Calculated properties

Compound  Case  Functional  Closest bonding distance of adsorbate N to surface Re [Å]
NH3 on unpassivated, bare Re(0001)  molecular adsorption, coverage 0.95 nm⁻²  rev-vdW-DF2  2.27